Calculated properties

Compound	Symmetry	Functional	Remark	Formation energy [eV/atom]
orthorhombic W3GeSi5	Fmm2, orthorhombic	optB86b-vdW	doubtful: it includes the strain energy of another functional's geometry	-0.24